compound  space group  method  remark  result  measured
Al2 C1 Ca1 Ge1  No. 156  DFT (PBE)  doubtful  density 3.401 g/cm³; mean distance to the nearest neighbour 2.346 Å; lattice constant c 6.789 Å; mean distance from the Ca site to its 15 nearest neighbours 3.288 Å  -
O5 Sb1 Ta1  No. 38  DFT (PBEsol)  -  density 6.574 g/cm³; mean distance to the nearest neighbour 1.929 Å; lattice constant a 3.841 Å; lattice constant b 3.862 Å; lattice constant c 13.03 Å; mean distance from the Sb site to its 6 nearest neighbours 1.983 Å  -
Bi1 Nb1 Sn1  No. 9  DFT (PBE)  -  density 9.791 g/cm³; mean distance to the nearest neighbour 2.924 Å; lattice constant a 5.760 Å; lattice constant b 10.06 Å; lattice constant c 10.25 Å; β of the conventional cell 106.1 °  -
zinc-blende ZnS  F-43m  r2SCAN meta-GGA  -  density 4.133 g/cm³; mean distance to the nearest neighbour 2.334 Å; lattice constant a 5.390 Å; mean distance from the S site to its 4 nearest neighbours 2.334 Å  density 4.04 g/cm³ (blende, granular), a = 5.409 Å (zincblende, pure end member of linear composition fit)